First-principles data

monoclinic Sc3In3AlN7 (space group Cm), ε_biax = +2% in the (001) plane
functional: PBEsol
hole mass (harmonic mean over directions): 0.754 m_e
energy relative to the unstrained cell: 11.34 meV/atom
mean in-plane stress, positive in tension: 8.016 GPa

trigonal tellurium, uniaxial strain ε = +1.5% along [11-20]
functional: PBE+D3(BJ)
energy relative to the unstrained cell: 0.707 meV/atom
uniaxial stress, positive in tension: 0.461 GPa